DFT results

intermediate in the aqueous cleavage of the Ge-Ge bond of GeH(GeH3)2-GeH3 (a cluster model of germanium) by water (helped by NH3), 3 further explicit waters, etchant at 1 mol/L, direct path with no adduct; at this point: with the bond broken and a new group on the center
functional: ωB97M-V/SMD//B3LYP-D4
intrinsic atomic orbital (IAO) charge on the Ge center: 0.55 e
IAO partial charge of the leaving germanium atom: -0.39 e
Wiberg bond order (WBO) of the new germanium–oxygen bond: 0.70

second intermediate in the aqueous cleavage of the Ge-Ge bond of Ge(GeH3)(OH)2-GeH3 (a cluster model of germanium) by F⁻, 1 further explicit water, etchant at 1 mol/L, associative path; at this point: with the bond broken and a new group on the center
functional: ωB97M-V/SMD//B3LYP-D4
intrinsic atomic orbital (IAO) charge on the Ge center: 1.40 e
IAO partial charge of the leaving germanium atom: -0.39 e
Wiberg bond order (WBO) of the new germanium–fluorine bond: 0.60

the third transition state in the aqueous cleavage of the Ge-Ge bond of Ge(OH)3-GeH3 (a cluster model of germanium) by F⁻ with NH4⁺, 3 further explicit waters, etchant at 1 mol/L, its parts already together, associative path; at this point: H transfer
functional: ωB97M-V/SMD//B3LYP-D4
intrinsic atomic orbital (IAO) charge on the Ge center: 1.80 e
IAO partial charge of the leaving germanium atom: -0.10 e

the second intermediate in the aqueous cleavage of the Ge-Ge bond of Ge(OH)F2-GeH3 (a cluster model of germanium) by water, 3 further explicit waters, in pure water, associative path; at this point: with the bond broken and a new group on the center
functional: ωB97M-V/SMD//B3LYP-D4
intrinsic atomic orbital (IAO) charge on the Ge center: 1.91 e
IAO partial charge of the leaving germanium atom: -0.30 e